Calculated properties

We ran r2SCAN+D4 on a neutral vacancy on the Ga sublattice (V_Ga) in Li2TlGaSe4 (space group I-4) (64-site supercell, all Δμ = 0 relative to the elemental phases) (remark: doubtful: it includes the strain energy of another functional's geometry) and found that its E_form is 4.28 eV. We ran BEEF-vdW on a neutral vacancy on the Zn sublattice (V_Zn) in Y2ZnAl (space group Amm2) (24-site supercell, all Δμ = 0 relative to the elemental phases) (remark: doubtful: it includes the strain energy of another functional's geometry) and found that its E_form is 1.72 eV. When a neutral Pb vacancy in PbSnSe2 (space group P-1) (32-atom cell, from the pure elements) is calculated with DFT (LDA) (remark: doubtful), the E_form is 1.17 eV. When a neutral Ti vacancy (3-fold site) in Ti3Ta2Al2C3 (space group R-3m) (40-atom cell, from the pure elements) is calculated with DFT-r2SCAN, the E_form is 6.19 eV. We ran DFT-HSE06 on a neutral vacancy on the O sublattice (V_O) in perovskite SrFeO3 (35-site supercell, all Δμ = 0 relative to the elemental phases) (remark: doubtful: it includes the strain energy of another functional's geometry) and found that its E_form is -0.24 eV. When a neutral vacancy on the N sublattice (V_N) (site 1 of 4) in Sc2InN3 (space group Pmmm) (24-site supercell, all Δμ = 0 relative to the elemental phases) is calculated with DFT-PBEsol, the E_form is 2.57 eV. We ran optB88-vdW on a neutral Ag self-interstitial (Ag_i) in Ag7Cu2 (space group C2/m) (Cu-rich environment, 36 atoms per supercell) (remark: doubtful: it includes the strain energy of another functional's geometry) and found that its E_form is 2.37 eV. When a neutral Ta-on-Co antisite (Ta_Co) in Ta4CoP (space group I422) (24-site supercell, all Δμ = 0 relative to the elemental phases) is calculated with SCAN+rVV10 (remark: doubtful: it includes the strain energy of another functional's geometry), the E_form is 2.90 eV. When a neutral Al-on-Ta antisite (Al_Ta) in Ta2Zn3Al3 (space group Pmmm) (32-site supercell, all Δμ = 0 relative to the elemental phases) is calculated with r2SCAN+rVV10 (remark: doubtful: it includes the strain energy of another functional's geometry), the E_form is 1.60 eV. When a neutral Ga-on-Sb antisite (Ga_Sb) in Ga2SbBi (space group P-4m2) (32-site supercell, all Δμ = 0 relative to the elemental phases) is calculated with DFT-HSE06 (remark: doubtful: it includes the strain energy of another functional's geometry), the E_form is 1.45 eV. When a neutral Ge vacancy (site 2 of 2) in Si3CGe2 (space group C2221) (24-atom cell, from the pure elements) is calculated with vdW-DF3-opt2 (remark: doubtful: it includes the strain energy of another functional's geometry), the E_form is 2.03 eV. We ran DFT-r2SCAN on a neutral vacancy on the N sublattice (V_N) (site 1 of 2) in Sc2Hf3NbN6 (space group C2/m) (36-site supercell, all Δμ = 0 relative to the elemental phases) (remark: doubtful) and found that its E_form is 3.87 eV. When a neutral Sc-on-Mn antisite (Sc_Mn) in ScMnAlS4 (space group Imma) (28-site supercell, all Δμ = 0 relative to the elemental phases) is calculated with DFT-r2SCAN, the E_form is -2.53 eV. We ran OFR2 on a neutral Nb self-interstitial (Nb_i) in TaNb2MoS8 (space group Pmm2) (24-site supercell, all Δμ = 0 relative to the elemental phases) (remark: doubtful: it includes the strain energy of another functional's geometry) and found that its E_form is -2.27 eV. When a neutral Te-on-Ge antisite (Te_Ge) (site 5 of 6) in SnGe6STe6 (space group Cm) (42-site supercell, all Δμ = 0 relative to the elemental phases) is calculated with DFT-r2SCAN, the E_form is 1.17 eV. When neutral interstitial H (H_i) in Cs5F4Cl (space group C2/m) (30-site supercell, all Δμ = 0 relative to the elemental phases) is calculated with SevenNet-l3i5 (machine-learned potential) (remark: doubtful: the cell's symmetry or starting geometry may have kept it from a lower structure), the E_form is 0.69 eV.